## BH₂CH₃···AlH₂(CH₃) product complex formed by gas-phase ligand exchange between BH(CH₃)₂ and AlH₃, multiplicity: singlet
r²SCAN-D4//ωB97X-D3(BJ) results
remark: not checked against measurements
enthalpy at 298 K relative to the separated reactants: -144.8 kJ/mol